Calculations on a surface Zn atom (bonded to 3 O, and to N of the adsorbate; 1.4 Å below the adsorbate-free surface's top heavy atom; one of 2 alike) beside intact adsorbed N2H4 on hydroxylated wurtzite ZnO(0001), with 5.6 bridging OH per nm² (coverage 0.92 per nm²) with r2SCAN ΔSCF on r2SCAN+rVV10 geometries (remark: the slab has an unscreened polarization field; a bond of the surface opens) yield a final-state (screening) contribution to the Zn 2p3/2 binding energy shift from the substrate line of 0.08 eV.